Calculated properties

* Br8 Cd1 In3 Na3 (R-3m, #166): r2SCAN+rVV10 closest Cd–Br contact distance 2.80 Å, closest Na–Br contact distance 2.94 Å, closest In–Br contact distance 3.28 Å
* Ga2 Ni1 Sr3 (Pnma, #62): r2SCAN closest Ni–Ga contact distance 2.41 Å, closest Sr–Ni contact distance 3.04 Å, closest Sr–Ga contact distance 3.09 Å